Simulation summary

- LiLa₂FeO₆ [R-3]: HSEsol (remark: not the ground state) calculated energy band gap 2.57 eV
- Sc₂Ga₃ [Immm], biaxially strained by +1.5% in the (100) plane: PET-OMAD-S (machine-learned potential) E_strained − E_unstrained 3.221 meV atom⁻¹, average of the two in-plane principal stresses (tension taken as positive) 1.604 GPa
- InBNSb [P3m1]: vdW-DF3-opt1 (remark: doubtful: it includes the strain energy of another functional's geometry) heat of formation 0.31 eV atom⁻¹
- Sc₄NiPt₃Cu₄Sn₄ [P-43m]: PBEsol average DOS within approximately ±0.4 eV of the Fermi level 0.364 states/eV per atom